Simulation summary

At the r2SCAN level, Ga on Ge's site next to interstitial F in diamond-cubic Ge (Fd-3m) (at the measured lattice, charge 0) shows a Bader charge of Ge (one atom 2.5 Å from the defect's centre) of -0.09 e, a Bader charge of Ge (one atom 2.7 Å from the defect's centre) of 0.44 e, a Bader charge of Ge (mean over 2 atoms 2.8 Å from the defect's centre) of -0.12 e, a Bader charge of Ge (mean over 4 atoms 3.8 Å from the defect's centre) of 0.00 e, a Bader charge of Ge (one atom 4.0 Å from the defect's centre) of -0.02 e and a Bader charge of Ge (mean over 3 atoms 4.3 Å from the defect's centre) of 0.00 e.